[RPBE//rev-vdW-DF2] the reaction Ru(dmbd)(CO)3* → Ru(CO)3* + dmbd* on Ru(10-15) precovered with 11.8 H per nm², 1.69 nm² cell, dmbd: 2,3-dimethylbutadiene (remark: DFT didn't follow the whole path): apparent activation energy relative to the gas-phase reactant = 1.37 eV
[RPBE//rev-vdW-DF2] the reaction MoO2Cl2* → MoOCl2* + O* on Mo(321) precovered with 5.4 Al per nm², 1.11 nm² cell: apparent activation energy relative to the gas-phase reactant = -2.78 eV, difference in gas-referenced transition-state energy between the covered and clean surfaces (covered − clean) = 1.07 eV
[r2SCAN+rVV10//rev-vdW-DF2] reaction RhCp(CO)2* → Rh(cyclo[CCHCHCHCH])(CO)2* + H* on Rh(211) precovered with 7.9 O per nm², 1.78 nm² cell (remark: the same calculation in rev-vdW-DF2 missed its lab check on clean surfaces' barriers; the layer rearranges into a higher form than its reference, and a lower one may exist; the slab's lower magnetic state isn't used): apparent activation energy relative to the gas-phase reactant = -1.95 eV
[rev-vdW-DF2] reaction IrCp(CO)2* → Ir(cyclo[CCHCHCHCH])(CO)2* + H* on Ir(111) precovered with 5.6 CO per nm², 1.61 nm² cell (remark: this method missed its lab check on clean surfaces' barriers): apparent activation energy relative to the gas-phase reactant = -1.85 eV, difference in gas-referenced transition-state energy between the covered and clean surfaces (covered − clean) = 1.01 eV
[rev-vdW-DF2] H abstraction from adsorbed SiH3N(C(CH3)(NCH(CH3)2))(CH(CH3)2) to give adsorbed SiH2N(C(CH3)(NCH(CH3)2))(CH(CH3)2) and adsorbed H on the Ni/Si-terminated NiSi(010) surface (axes b < a < c) (remark: this method missed its lab check): apparent activation energy relative to the gas-phase reactant = -2.26 eV
[RPBE//rev-vdW-DF2] dissociation of adsorbed SiH3Cl into SiH3* and Cl* on Si-terminated MoSi2(112) (tetragonal phase) bearing 4.0 N(CH3)2 per nm², 1.24 nm² cell (remark: the barrier may be too low, as DFT didn't follow the whole path): apparent activation energy relative to the gas-phase reactant = 2.14 eV